Computed values

Re3Si4 [I4/mmm], at 4 GPa; AM05; density of states N(E) averaged over approximately E$_{F}$ ± 0.2 eV: 0.389 states/eV per atom